Calculated properties

We ran r2SCAN on Ni2Sb3 (space group R-3c) and found that its permittivity at 633 nm (ε1) is -5.2 and its permittivity at 633 nm (ε2) is 26. When vanadium (V) (space group Fddd) is calculated with r2SCAN, the permittivity at 633 nm (ε1) is -3.5 and the permittivity at 633 nm (ε2) is 28. When Y5PdAu4 (space group P4/mmm) is calculated with r2SCAN, the permittivity at 633 nm (ε1) is -4.3 and the permittivity at 633 nm (ε2) is 4.7. We ran r2SCAN+rVV10 on As4La2Sn (space group P-4m2) and found that its permittivity at 633 nm (ε1) is 5.4 and its permittivity at 633 nm (ε2) is 7.7. We ran r2SCAN on Ti4C3 (space group C2/m) and found that its permittivity at 633 nm (ε1) is 5.3 and its permittivity at 633 nm (ε2) is 15. We ran r2SCAN on AgMnSe2 (space group P-3m1) and found that its permittivity at 633 nm (ε1) is 3.4 and its permittivity at 633 nm (ε2) is 4.1. We ran r2SCAN on NbTa4W3 (space group Pmmm) and found that its permittivity at 633 nm (ε1) is -2.8 and its permittivity at 633 nm (ε2) is 15. We ran r2SCAN on SrCu5Ga2 (space group Immm) and found that its permittivity at 633 nm (ε1) is -19 and its permittivity at 633 nm (ε2) is 9.0. We ran r2SCAN on AsCu2S4Zn (space group I-42m) and found that its permittivity at 633 nm (ε1) is 10 and its permittivity at 633 nm (ε2) is 4.9. We ran r2SCAN on Ti2Rh3Ga (space group P-3m1) and found that its permittivity at 633 nm (ε1) is 9.8 and its permittivity at 633 nm (ε2) is 17. We ran r2SCAN on Ta4TiW5 (space group P4/mmm) and found that its permittivity at 633 nm (ε1) is -2.3 and its permittivity at 633 nm (ε2) is 14. We ran r2SCAN on In7Te (space group Fm-3m) and found that its permittivity at 633 nm (ε1) is -22 and its permittivity at 633 nm (ε2) is 30. When AlCu2Y (space group Fm-3m) is calculated with r2SCAN, the permittivity at 633 nm (ε1) is -0.90 and the permittivity at 633 nm (ε2) is 14. We ran r2SCAN on AuMg2NNi (space group P4/mmm) and found that its permittivity at 633 nm (ε1) is -2.4 and its permittivity at 633 nm (ε2) is 19. When CaBe2Ge2-type Ir2Si2Tb is calculated with r2SCAN, the permittivity at 633 nm (ε1) is -1.2 and the permittivity at 633 nm (ε2) is 17. We ran r2SCAN on MgPt2Y2 (space group P4/mbm) and found that its permittivity at 633 nm (ε1) is -7.4 and its permittivity at 633 nm (ε2) is 14. We ran r2SCAN on FeMg2Y2 (space group I4/mmm) and found that its permittivity at 633 nm (ε1) is -5.3 and its permittivity at 633 nm (ε2) is 17. When AsLa4P2S (space group Imma) is calculated with r2SCAN+rVV10, the permittivity at 633 nm (ε1) is 8.9 and the permittivity at 633 nm (ε2) is 5.3. We ran r2SCAN on Al2MnU (space group Cmcm) and found that its permittivity at 633 nm (ε1) is 9.1 and its permittivity at 633 nm (ε2) is 24. We ran r2SCAN+rVV10 on Bi2GaLa (space group P4/mmm) and found that its permittivity at 633 nm (ε1) is -12 and its permittivity at 633 nm (ε2) is 20. We ran r2SCAN on RhGe4 (space group P3121) and found that its permittivity at 633 nm (ε1) is 14 and its permittivity at 633 nm (ε2) is 37. When AlGaNi4Ti2 (space group P4/mmm) is calculated with r2SCAN, the permittivity at 633 nm (ε1) is 12 and the permittivity at 633 nm (ε2) is 17. When BIr2La2Si2 (space group C2/m) is calculated with r2SCAN, the permittivity at 633 nm (ε1) is 7.4 and the permittivity at 633 nm (ε2) is 14. When Y2Pt3ZnSn4 (space group P-4m2) is calculated with r2SCAN, the permittivity at 633 nm (ε1) is 4.2 and the permittivity at 633 nm (ε2) is 17.